{"compound": "non-crystalline Al2O3 carrying 7.2 OH per nm² of surface", "system": "surface Al atom (bonded to 4 O, and to F of the adsorbate; 1.5 Å below the adsorbate-free surface's top heavy atom) beside reacted ClF3 (split into ClFO (with O from the slab, with no bond to the surface) and 2 × F (on Al)), surface coverage 0.90 nm⁻²", "method": "HSE06 ΔSCF on r²SCAN+rVV10 geometries", "remark": "its lab check passed, but had no case like this; one small patch, and a learned potential made the glass; the surface is metastable, as it has a lower form; other products may be lower", "ΔEB(Al 2p3/2) relative to the substrate line [eV]": 0.71}
{"compound": "bare RuAl(110) surface", "system": "surface Al atom (bonded to 6 Ru and 3 Al, and to S of the adsorbate; level with the adsorbate-free surface's top heavy atom) beside reacted H2S (split into S (on Al and Ru) and 2 × H (on Ru)), surface coverage 1.00 nm⁻²", "method": "RPBE ΔSCF on r²SCAN+rVV10 geometries", "remark": "its lab check passed, but had no case like this; other products may be lower", "ΔEB(Al 2p3/2) relative to the substrate line [eV]": 0.50}
{"compound": "bare NiAl(110) surface", "system": "surface Al atom (bonded to 6 Ni and 2 Al, and to N of the adsorbate; 0.2 Å above the adsorbate-free surface's top heavy atom) beside intact adsorbed aniline, surface coverage 1.08 nm⁻²", "method": "PBEsol ΔSCF on r²SCAN+rVV10 geometries", "remark": "its lab check passed, but had no case like this", "ΔEB(Al 2p3/2) relative to the substrate line [eV]": 0.30}
{"compound": "bare AlN(10-10)", "system": "surface Al atom (bonded to 3 N, and to F of the adsorbate; 0.1 Å above the adsorbate-free surface's top heavy atom; one of 2 alike) beside reacted NF3 (split into N (on N) and 3 × F (on Al)), coverage 1.08 per nm²", "method": "HSE06 ΔSCF on r²SCAN+rVV10 geometries", "remark": "its lab check passed, but had no case like this; other products may be lower", "ΔEB(Al 2p3/2) relative to the substrate line [eV]": 0.68}
{"compound": "α-cristobalite SiO2(101) with 4.9 single silanols per nm²", "system": "Al atom (in AlCl3; bonded to 3 Cl, and to O of the surface; one of 2 alike) of reacted Al2Cl6 (split into 2 × AlCl3 (on O)), coverage 0.61 per nm²", "method": "PBEsol ΔSCF on r²SCAN+rVV10 geometries", "remark": "not checked against measurements; other products may be lower", "ΔEB(Al 2p3/2) relative to Al bound to 4 Cl in Al2Cl6(g) [eV]": -1.83}